Simulation summary

DFT (PBEsol) predicts that a vanadium atom occupying a Ti lattice site in tetragonal PbTiBa2O6 (P4mm) (on 1 of 4 sublattice sites) has a unit-cell parameter a of 5.814 Å, a c of 4.286 Å, an average bond length at the dopant site (5 nearest neighbors) of 1.837 Å and a relative change in volume per atom of 0.904 %.

HSE06 hybrid DFT gives the (101) surface of La2O2Te (I4/mmm) (7.9 Å film) a computed band gap of 2.09 eV.

DFT (PBEsol) gives orthorhombic ordered In0.5Ga0.5S (Pmn2_1) a directional harmonic mean hole mass ⟨1/m_h*⟩⁻¹ of 0.487 m_0, an arithmetic mean of the Voigt and Reuss shear moduli of 25.00 GPa, an E_VRH of 60.66 GPa, a ν_H of 0.213 and a longitudinal sound speed in the polycrystalline material of 3.766 km s⁻¹.

DFT (PBEsol) predicts that a (110)-oriented surface of orthorhombic SnHfS4 (Imma) (thickness t = 7.7 Å) has a surface energy γ of 0.45 J/m2.

GFN1-xTB (tight binding) predicts that rhombohedral ordered Al0.75Ga0.25Sb0.25As0.75 (R3m) has an arithmetic mean of the Voigt and Reuss shear moduli of 24.73 GPa, an E_VRH of 63.76 GPa, a highest phonon frequency at q = 0 for the cell used in the calculation of 345.3 cm-1, an energy of mixing ΔE_mix (reference states: Al4SbAs3 and Ga4SbAs3, both in space group P-43m) of -21.84 meV per atom, a ν_H of 0.289 and an empirically estimated Vickers hardness of 3.734 GPa.

HSE06@PBE gives a (010)-oriented surface of monoclinic ZnMg2Si3N6 (Cm) (thickness t = 4.6 Å) an electron affinity (EA) of 3.61 eV.

WC predicts that awaruite (FeNi3) (remark: doubtful) has an average Fermi velocity of 3.216 10⁵ m/s.

HSE06 hybrid DFT predicts that tetragonal ordered CaZr0.5Ti0.5O3 (I4/m) has a computed band gap of 4.43 eV.

DFT-LDA gives ZrGe2O6 (C222) (remark: doubtful) a directional harmonic mean hole mass ⟨1/m_h*⟩⁻¹ of 2.857 m_0.

DFT (PBE) gives an Au atom occupying a Pt lattice site in triclinic PtI2 (platinum(II) iodide) (P-1) (on 1 of 12 sublattice sites) (remark: doubtful) a computed width of the largest electronic gap close to E_F of 0.486 eV.

DFT (PBE) predicts that a Hf atom occupying a Ti lattice site in a sheet of TiCdCl6 (on 1 of 4 sublattice sites) has an E_vac − E_VBM of 7.70 eV.

revPBE gives orthorhombic CuCoO4 (Cmmm) a DOS within ~0.2 eV of E_F of 0.709 states/eV per atom, a spin polarization around the Fermi energy of -22.49 % and a largest local spin magnetic moment μ_spin of 0.969 μ_B.